DFT results

| crystal | symmetry | method | result |
|---|---|---|---|
| tetragonal CrFe2Ir9 | P4/mmm | DFT-r2SCAN | field gradient Vzz (Fe) 0.15 ×10²¹ V/m² |
| tetragonal Y2Sc2CSb2 | I4/mmm | DFT-r2SCAN | Curie temperature 131 K; mean field temperature 170 K; Curie Weiss temperature 170 K; magnon bandwidth 356 meV |